First-principles data

tetragonal Cu2InAl3 [P-4m2] | DFT-r2SCAN | CIELAB lightness L* 74 | CIE 1976 a* coordinate -4 | CIELAB b* (+ yellow, − blue) -21 | chroma (C*ab) 22
hexagonal Ni6Ge2B [P-62m] | DFT-r2SCAN | CIELAB lightness L* 78 | CIE 1976 a* coordinate 0.00 | CIELAB b* (+ yellow, − blue) 4 | chroma (C*ab) 5
tetragonal SrScIn [P4/nmm] | DFT-r2SCAN | CIELAB lightness L* 74 | CIE 1976 a* coordinate -1 | CIELAB b* (+ yellow, − blue) -3 | chroma (C*ab) 3
orthorhombic LaAgGaAl2 [Imm2] | DFT-r2SCAN | CIELAB lightness L* 79 | CIE 1976 a* coordinate 0.00 | CIELAB b* (+ yellow, − blue) -1 | chroma (C*ab) 1